Calculated properties

When an O atom (bonded to 3 In and 1 Zn; 2.79 Å from the defect) at an O vacancy holding two H (charge 0; as two H on metals; the missing O was bonded to 3 In; nearest metals In at 2.0 Å, In at 2.1 Å, In at 2.2 Å, In at 3.3 Å and Zn at 3.3 Å) in a-InZnO (In:Zn = 5:1) is calculated with DFT (r2SCAN) (remark: not checked against measurements; a learned potential made the glass; with the core hole its sign may differ), the initial-state O 1s core-level binding energy shift relative to the O average in the defect-free film is 0.08 eV and the defect-induced initial-state shift in the O 1s binding energy of the same atom is 0.13 eV. When one impact of a neutral 50 eV Ar atom on HfO2(-111) (monoclinic, fluorinated, 18.3 F/nm²) (impinging along the normal 0.1 Å from the top atom (F), path 0.08 Å from F raised 1.8 Å above the top and 0.69 Å from Hf at the top, 0 K substrate, snapshot at maximum force on the projectile) is calculated with r²SCAN molecular dynamics (remark: one trajectory, not a mean), the force acting on the projectile is 54.3 eV/Å, the distance between the projectile and the nearest F atom is 1.30 Å, the signed depth of the projectile from the uppermost host atom (positive downward) is -2.69 Å and the kinetic energy of the projectile is 15.92 eV. We ran r²SCAN+rVV10 on the band of the bend of OH bonded to Si (mixed with the Si-O stretch of OH bonded to Si; the lower in wavenumber of 2 such; 3 modes per cell) at the reacting site after the step Hf-O-H* + TiCl4 → Hf-O-TiCl3* + HCl (earlier: HfCl4 binds at O-H and loses Cl as HCl, then H2O replaces the grafted group's Cl with OH, releasing HCl (three times)) on SiO2(101) (α-cristobalite, 4.9 single silanols/nm²) (in-plane cell area of 1.6 nm²) (remark: such values missed their lab check in r2SCAN+rVV10; the product may have lower forms) and found that its harmonic wavenumber of the lowest mode in the band is 862 cm-1, its position of the band's highest-lying mode in the harmonic approximation is 905 cm-1, its harmonic vibrational wavenumber for light polarised along the surface normal is 877 cm-1 and its harmonic wavenumber for an electric field parallel to the surface is 892 cm-1. When the reactant complex of the gas-phase oxidative addition Ru(Me-amd)2(CO) + HI → RuH(Me-amd)2I(CO) (singlet; Me-amd: N,N'-dimethylacetamidinate) is calculated with r²SCAN-D4//ωB97X-D3(BJ) (remark: not checked against measurements), the 298 K enthalpy referenced to the isolated reactants is -49.4 kJ mol⁻¹. When an In atom (bonded to 5 O and 1 H; to 5 O without the defect; 2.19 Å from the defect) at an O vacancy with one H 2.3 Å away (charge -1; as H on metal; the missing O was bonded to 3 In; the metals nearest to the vacant site are In at 1.3 Å, In at 2.0 Å, In at 2.5 Å, In at 3.7 Å and In at 3.8 Å) in a-InGaO (In:Ga = 3:1) is calculated with DFT (r2SCAN) (remark: such values missed their lab check, which had only other elements; a learned potential made the glass; the structure isn't a minimum in HSE06; it may ionize in a larger cell; metals trap two of the electrons, and in HSE06 such forms are almost never as stable as charge +1), the C_Q (e²qQ/h) of ¹¹⁵In is -121 MHz and the EFG tensor asymmetry is 0.41. We ran a collision-limit estimate on r²SCAN-D4//PBE0-D3(BJ) on the gas-phase reaction GaCl2(Me-amd) → GaCl2 + Me-amd (Me-amd: N,N'-dimethylacetamidinato) (remark: not checked against measurements) and found that its maximum possible log10 k∞ at 200 °C, k∞ in s⁻¹ is -21.8, its maximum possible log10 k∞ at 300 °C, k∞ in s⁻¹ is -14.5 and its maximum possible log10 k∞ at 400 °C, k∞ in s⁻¹ is -9.3. When an O atom (bonded to 2 Ga and 1 Zn; 3.82 Å from the defect) at interstitial H (charge -1; as H on metal; nearest metals Ga at 1.5 Å, Zn at 2.1 Å, Ga at 2.5 Å, Ga at 2.8 Å and Ga at 2.9 Å) in a-GaZnO (Ga:Zn = 5:1) is calculated with DFT (r2SCAN) (remark: such values missed their lab check; a learned potential made the glass; usually not the lowest form at this charge), the ¹⁷O C_Q is 6.30 MHz and the EFG tensor asymmetry is 0.50. We ran r²SCAN+rVV10 on the reaction In-O + H2 → In-H + H-O of one molecule with one In-O bond in amorphous In2O3 network (one representative scissile bond (2.24 Å), attacked In centre bound to 6 O, leaving-group O bound to 4 In at 97°, 99° and 111° to the scissile bond) (remark: a learned potential made the glass; reducing the cations instead may be far more favourable) and found that its zero-point energy (ZPE) contribution to the transition state energy, referenced to the isolated molecule and the empty glass is 0.17 eV. When aqueous-phase scission of the tungsten–oxygen bond in WO2(OH)-OWO2OH (a molecular model for WO3) by the OH⁻ ion (microsolvated with 1 extra H2O, 1 mol·L⁻¹ etchant, hydrolysis mechanism) is calculated with B3LYP-D4/C-PCM (remark: this method missed its lab check; the metal has fewer neighbors than in many solids, so may react far more easily than its film; the metal may hold too few waters; with so few waters the barrier may be far off; ωB97M-V's barriers on metals are below measured ones; forms with a further bridge, which can be much lower, were left out), the Gibbs free energy rise ΔG (25 °C, between the two barrier-defining points of ωB97M-V) is 19.9 kJ mol⁻¹. We ran transition-state theory on rev-vdW-DF2//r²SCAN+rVV10 on the reaction BCl* → B* + Cl* (decomposition of an adsorbed fragment; the group's Cl moves to a surface Ge atom that is two bonds from its site) bridging the two atoms of one dimer (Ge and Ge) on otherwise clean germanium (001)-(2×1) surface (A = 2.56 nm² per surface cell) (remark: r2SCAN+rVV10 missed its lab check on barriers) and found that its base-10 logarithm of the barrier-crossing rate constant in s⁻¹ at 300 °C is 3.3, its base-10 logarithm of the barrier-crossing rate constant in s⁻¹ at 400 °C is 4.7 and its base-10 logarithm of the barrier-crossing rate constant in s⁻¹ at 500 °C is 5.7. When a Zn atom (bonded to 4 O; 3.19 Å from the defect) at interstitial H (charge -1; as H on metal; nearest metals Zn at 1.6 Å, Zn at 1.7 Å, Zn at 2.7 Å, In at 2.9 Å and Zn at 3.2 Å) in amorphous In-Zn oxide (In:Zn = 1:3) is calculated with DFT (r2SCAN) (remark: such values missed their lab check; a learned potential made the glass; usually not the lowest form at this charge; includes a lasting rearrangement of the glass), the electric quadrupole interaction constant C_Q(⁶⁷Zn) is 17.1 MHz and the EFG tensor asymmetry is 0.28. We ran rev-vdW-DF2 on r²SCAN+rVV10 geometries on one NH3 molecule in amorphous TiSi2O6 network (remark: not checked against measurements; a learned potential made the glass; in some cells counted from a lower form of the glass) and found that its dissolution energy at the most favourable site (referenced to the free gas, negative for binding, 5-cell median) is -1.18 eV. We ran PBEsol on r²SCAN+rVV10 geometries on an M-phase (P21/c) HfO2 (001) film with 6 layers of metal ions and vacuum on both sides (2×1 cell, bare, 1 Ta on Hf sites and 1 N on O sites per 53 Å² cell, dopants in the outermost cation layer) (remark: not checked against measurements) and found that its incorporation energy of Ta from monoclinic TaON, with monoclinic HfO2 as by-product is -0.085 eV per Ta and its E_vac offset change vs. undoped film (dopant-side face − far face) is -0.39 eV. We ran r²SCAN+rVV10 on the etch step *OH + *OH → *O + H2O(g) (H2O forming from OH and a neighbouring OH; once the site has reacted with 2 HBr) on unmodified (001) face of monoclinic-phase ZrO2 (surface area of 1.07 nm² per cell) (remark: not checked against measurements; the initial surface may have a lower form; the surface is metastable, as it has a lower form) and found that its overall reaction energy to the desorbed products is 1.45 eV. When an In atom (bonded to 5 O and 1 H; to 6 O without the defect; 2.31 Å from the defect) at an O vacancy holding one H (charge +1; as H on metal; the missing O was bonded to 4 In; nearest metals In at 2.1 Å, In at 2.1 Å, In at 2.4 Å, In at 2.5 Å and Ga at 3.4 Å) in a-InGaO (In:Ga = 2:1) is calculated with DFT (r2SCAN) (remark: such values missed their lab check, which had only other elements; a learned potential made the glass), the C_Q (e²qQ/h) of ¹¹⁵In is 213 MHz and the EFG tensor asymmetry is 0.18. We ran r²SCAN on r²SCAN+rVV10 geometries on an N atom (in C2H6N; bonded to 2 C, and to Ti of the surface) of the adsorbed product of the step Hf(NMe2)3* → Hf(NMe2)2* + NMe2* (earlier: Hf(NMe2)4 dissociates at its bond to NMe2) on bare TiN(100) (coverage 0.86 per nm²) (remark: the program warned about the relaxation's electronic state; the product may have lower forms) and found that its Bader charge on N in the ground state is -1.23 e, its Bader charge on N in the core-hole state, including the charge of the hole is -1.19 e and its adsorbate's uptake of Bader electrons in response to core ionisation (overstates the charge transfer) is 0.62. We ran r²SCAN+rVV10 on beryllium-doped HfO2 in the polar Pca2_1 phase, Be on 3.12% of cation sites with compensating V_O on 1.56% of O sites (film constrained in plane to the (111) net of the polar phase, biaxially strained by +2%, own lowest-energy orientation, alloy modeled by one Hf31BeO63 SQS) and found that its effective coordination number of Be is 3.0, its average first-shell bond length of Be is 1.562 Å, its effective coordination number of Hf is 6.5, its average first-shell bond length of Hf is 2.132 Å, its effective coordination number of O is 3.2 and its average first-shell bond length of O is 2.108 Å. When an O atom (bonded to 1 In, 1 Ga and 1 Zn; 3.05 Å from the defect) at interstitial H (charge -1; as H on metal; nearest metals In at 1.8 Å, In at 2.1 Å, Zn at 2.2 Å, Zn at 2.4 Å and Zn at 3.2 Å) in a-InGaZnO (In:Ga:Zn = 1:1:4) is calculated with LAK on r²SCAN geometries (remark: such values missed their lab check; a learned potential made the glass; usually not the lowest form at this charge), the ¹⁷O C_Q is 4.79 MHz. We ran HSE06-D3(BJ)//r²SCAN+rVV10 on the reaction Ni(CO)4 → Ni(CO)3* + CO (neutral ligand's displacement) on NH2/NH-terminated β-Si3N4(0001) (6.0 NH2 nm⁻², 6.0 NH nm⁻²) (A = 1.50 nm² per surface cell) (remark: not checked against measurements) and found that its E_a (relative to the adsorbed state) is 0.99 eV, its transition-state energy relative to the separated reactants is 0.54 eV, its reverse reaction barrier relative to the adsorbed product state is 0.35 eV and its effective energy barrier including the desorption step (largest climb from any state to any later state) is 0.99 eV. We ran a mean-field microkinetic model on RPBE//rev-vdW-DF2 (worse than guessing on published processes) on thermal ALD of NiSi on Ni/Si-terminated NiSi(010) (axes b < a < c) from NiCp2, then SiH4 (doses: 10 Pa for 2 s then 100 Pa for 10 s, with 5 s purges) (remark: this model missed its lab check; may include a sideways shift of the top layer, which this method favours; growth from the precursor alone may be false; the model has no sink for the precursor's carbon, so any that stays limits growth; no growth of NiSi, with solid SiC favoured; that may be false, as this functional puts deposition too far uphill) and found that its net Ni loading per cycle at T = 300 °C is 0.011 atoms/nm² and its net Si loading per cycle at T = 300 °C is 0.022 atoms/nm². When the reaction (CH3)3CNH2* → (CH3)3CNH* + H* on Mo(110) precovered with 10.7 CO per nm² (1.12 nm² cell) is calculated with RPBE//rev-vdW-DF2 (remark: it binds differently on the clean surface), the change in transition-state energy from the clean surface, with both energies relative to the gas is 2.97 eV. When an O atom (bonded to 4 Zn; 2.93 Å from the defect) at an O vacancy holding two H (charge 0; as two H on metals; the missing O was bonded to 4 Zn; nearest metals Zn at 1.9 Å, Zn at 1.9 Å, Zn at 2.3 Å, Zn at 2.4 Å and Zn at 3.1 Å) in amorphous In-Zn oxide (In:Zn = 1:5) is calculated with DFT (r2SCAN) (remark: such values missed their lab check; a learned potential made the glass), the ¹⁷O C_Q is 2.04 MHz and the EFG tensor asymmetry is 0.45. We ran DFT (r2SCAN) on Si on C's site near the interface of nitrided SiO2 on the polar faces of 4H-SiC (0.7 Å into the 4H-SiC from interface 1, the Si face, (0001), of 4H-SiC against nitrided SiO2, at a site bonded to 4 Si) (remark: one site in one model; one charge is only metastable; includes a wider rearrangement of the stack; its rebonding leaves an atom further out short of a bond; the same calculation in HSE06 missed its lab check) and found that its position of the +3/+2 charge transition level relative to the valence-band maximum of 4H-SiC is -1.11 eV. We ran RPBE//r²SCAN+rVV10 on a neutral In atom on Si's site in H-passivated Si(001)-2×1 (in-plane supercell area of 2.36 nm²) (remark: r2SCAN+rVV10 missed its lab check) and found that its segregation energy from the ninth atomic layer to the top atomic layer (negative if favourable) is -0.43 eV, its segregation energy, ninth to second atomic layer, negative values favorable is -0.27 eV, its third-layer between-row segregation energy relative to the ninth layer, negative if favourable is -0.45 eV, its E_seg(9→3, under a dimer row), negative if favourable is 0.12 eV, its segregation energy, ninth to fourth atomic layer between the dimer rows, negative values favorable is -0.29 eV and its E_seg (9th → 4th atomic layer, beneath a dimer row), negative when favorable is 0.25 eV.